compound & space group & system & method & calculated band gap [eV] \\
\hline
antifluorite dirubidium sulfide & Fm-3m & at p = 3 GPa & r2SCAN & 2.5 \\